Simulation summary

ωB97M-V//ωB97X-D3(BJ) predicts that gaseous GeF (name: fluorogermylidyne radical) has a Ge 4p character of the added electron's orbital in the geometry-optimised anion of 94 %, a F 2p character of the added electron's orbital in the geometry-optimised anion of 5 % and a root-mean-square orbital radius r_rms of the excess electron (relaxed anion) of 2.0 Å.
HSE06-D3//r2SCAN+rVV10 gives pyrrole adsorbed on bare Ge(100), with buckled dimers (p(2×2)) (coverage 0.78 per nm², intact) (remark: the same calculation in r2SCAN+rVV10 missed its lab check) an adsorbate binding energy E_b (more negative = stronger binding) of -1.11 eV.
a collision-limit estimate on r2SCAN-D4//PBE0-D3(BJ) gives the gas-phase reaction Mo(vtms)(CO)5 → Mo(CO)5 + SiMe3(vinyl) (vtms: vinyltrimethylsilane) (remark: not checked against measurements) a log10 of an upper bound on the high-pressure rate constant in s⁻¹ at 200 °C of 6.3, a log10 of an upper bound on the high-pressure rate constant in s⁻¹ at 300 °C of 8.7 and a log10 of an upper bound on the high-pressure rate constant in s⁻¹ at 400 °C of 10.3.
scalar-relativistic MP2 gives a single gas-phase pair of neutral Rb and Sn atoms (zero of energy at infinitely separated atoms, lowest electronic state obtained) (remark: not checked against measurements) a pair potential V(r) at r = 0.9 Å of 353.5 eV, a pair potential V(r) at r = 1 Å of 226.9 eV, a pair potential V(r) at r = 1.1 Å of 150.9 eV, a pair potential V(r) at r = 1.2 Å of 103.1 eV, a pair potential V(r) at r = 1.3 Å of 71.45 eV and a pair potential V(r) at r = 1.4 Å of 49.92 eV.
r2SCAN predicts that the asymmetric 52.2° grain boundary (5 -11 3)/(-5 -9 7) (Σ31) in fcc Cu has a largest interstitial void radius (void center to nearest nucleus) of 1.94 Å.
RPBE//rev-vdW-DF2 predicts that the reaction ZnCl2* → ZnCl* + Cl* on Rh(111) precovered with 11.9 Zn per nm² (1.01 nm² cell) (remark: the surface itself rearranges; the clean surface's value is doubtful) has an E_TS(covered) − E_TS(clean), both relative to the gas phase of -1.25 eV.
r2SCAN predicts that the recoil ejection of Br from the surface of Br-passivated 2×1 Si(100) surface with each dimer atom capped by a single Br (bromine at the very top of the slab, attached through 1 Br–Si bond, recoiling perpendicularly outward, 0 K, 1.18 nm² cell) (remark: this method missed its lab check on differences between elements' cohesive energies) has an unrelaxed removal energy of neutral Br (all atoms fixed) of 3.53 eV.
HSE06 on r2SCAN geometries predicts that the antiphase boundary with (110) as its boundary plane in GaSb (F-43m) (2% biaxial compressive strain in the plane) (remark: not checked against measurements) has a fault energy per unit area of 228 mJ/m².
LAK on r2SCAN geometries predicts that a Ga atom (bonded to 4 O; 3.77 Å from the defect) at an O vacancy holding one H (charge +1; as H on metal; the missing O was bonded to 3 In; nearest metals In at 2.1 Å, In at 2.2 Å, In at 2.6 Å, Zn at 3.3 Å and Zn at 3.5 Å) in amorphous phase of In-Ga-Zn-O with 3:1:2 cation stoichiometry (remark: such values missed their lab check; a learned potential made the glass) has a ⁷¹Ga C_Q of 24.4 MHz.
RPBE//r2SCAN+rVV10 predicts that the reaction HfCp(NMe2)3 → Hf(NMe2)3* + C5H5* (HfCp(NMe2)3 = (cyclopentadienyl)tris(dimethylamido)hafnium) on bare cobalt(0001) (0.84 nm² of surface per supercell) (remark: r2SCAN+rVV10 missed its lab check on barriers; from a constrained structure, not a true saddle) has a transition-state energy referenced to the reactants at infinite separation of 1.03 eV.
HSE06 predicts that the point defect W_{Hf} in monoclinic HfO2 (charge +1, spin 1/2, about C1 symmetry, nucleus: O with 1 W at 2.05 Å and 3 Hf at 2.18 to 2.29 Å, 2.05 Å from the atom with the most spin) has a ¹⁷O HFC principal value A_ii (lowest in magnitude) of 3.21 MHz, a ¹⁷O A-tensor eigenvalue of intermediate magnitude of 5.67 MHz, a ¹⁷O principal hyperfine coupling constant (largest in magnitude) of -6.54 MHz and a core correction A_1c to the ¹⁷O Fermi-contact hyperfine coupling of 0.84 MHz.
r2SCAN gives an In atom (with a share of the trapped electrons; neighbours O at 2.11, 2.12, 2.15 and 2.42 Å; nearest metal Zn at 2.73 Å; 1.71 Å from the defect) at an O vacancy (charge 0; the missing O was bonded to 2 In and 2 Zn; nearest metals In at 1.7 Å, Zn at 1.9 Å, In at 2.1 Å, Zn at 2.1 Å and Ga at 3.4 Å) in a-InGaZnO4 at a low density of 5.24 g/cm³ (remark: a learned potential made the glass) a n_s(defect) − n_s(no defect) within the same atom's sphere of 0.12.
r2SCAN on r2SCAN+rVV10 geometries predicts that a surface Zn atom (bonded to 3 O, and to Cl of the adsorbate; 1.1 Å below the adsorbate-free surface's top heavy atom; one of 2 alike) beside the adsorbed product of the step O-H* + ZrCl4 → O-ZrCl3* + HCl on hydroxylated wurtzite ZnO(0001), with 5.6 bridging OH per nm² (coverage 0.92 per nm²) (remark: the slab has an unscreened polarization field; the product may have lower forms) has a ground-state QTAIM charge of Zn of 1.30 e and a Zn Bader charge (core-hole state, incl. hole charge) of 1.87 e.
optB88-vdW//r2SCAN+rVV10 gives MoCl5 adsorbed on a full inhibitor layer of 2,2,6,6-tetramethyl-3,5-heptanedione (enol) (bound by Hthd + OH* → C11H19O2* + H2O; 1.4 per nm²) on amorphous SiO2 with 4.1 OH per nm² (1.45 nm² cell) (remark: not checked against measurements; one patch of a glass that a learned potential made; the reference layer relaxed to a lower form; the slab has a lower form) an energy of molecular adsorption, with negative values meaning bound of -0.87 eV.
RPBE gives nickel–silicon divacancy in NiSi (Pnma) (remark: the same calculation in r2SCAN missed its lab check on diffusion in compounds) a migration energy along a of 0.88 eV, an activation energy for diffusion along a (formation + migration), stoichiometric crystal at 300 °C of 3.06 eV, a migration energy E_m (∥ b) of 0.77 eV and a Q_b (formation plus migration), stoichiometric composition at 300 °C of 2.95 eV.
HSE06 on r2SCAN+rVV10 geometries predicts that GaN:B (4.17 cat%), layered hexagonal structure with the layers fixed flat (in-plane lattice fixed to that of wurtzite (0001) at +2% biaxial strain, one Ga46B2N48 special quasirandom structure) (remark: not checked against measurements) has an E_VBM − E_VBM(wurtzite film), aligned at the anions of 0.16 eV and a conduction band minimum relative to that of the wurtzite film, aligned at the anions of 0.15 eV.